Computed values

Compound	Symmetry	Method	Tuned fraction of short-range exact exchange [%]	Spread Ω of the Wannier function used in the optimal tuning [Å²]
magnesium hafnate	R3c	an optimally tuned hybrid (PBE-based)	29.7	0.99
Au$_3$NbTe$_4$	P$\bar{4}$3m	an optimally tuned hybrid (PBE-based)	21.7	3.41